lithium iron cobalt arsenide (Li4Fe3CoAs4) in P-42m | r2SCAN meta-GGA | theoretical band gap Eg: 0.00 eV
Sr2RhGa intermetallic in R3m | r2SCAN+rVV10 | theoretical band gap Eg: 0.00 eV
CeMnFeB6 in Pmmm | HSE06 hybrid DFT | theoretical band gap Eg: 0.00 eV
LiMg6CrV6O14 in R-3 | r2SCAN+U | theoretical band gap Eg: 0.73 eV